formula & space group & system & theory & remark & axial ⁶³Cu hyperfine coupling b (A∥ = a + 2b) [MHz] \\
\hline
B4 ZnO & - & (Cu$_\text{Zn}$–Na$_\text{Zn}$) defect complex, charge 0, spin 1, about Cs symmetry, nucleus: Cu with 4 O at 1.84 to 1.93 Å, part of the defect and with the most spin & r2SCAN on HSE06 geometries & transition-metal guests' couplings missed their lab check; the orbital term is left out, and may be large & -36.8 \\
MgO & Fm$\bar{3}$m & Cu$_\text{Mg}$ center, charge +1, spin 1, about Oh symmetry, nucleus: Cu with 6 O at 2.03 Å, part of the defect and with the most spin & r2SCAN on HSE06 geometries & transition-metal guests' couplings missed their lab check; the orbital term is left out, and may be large & 0.00 \\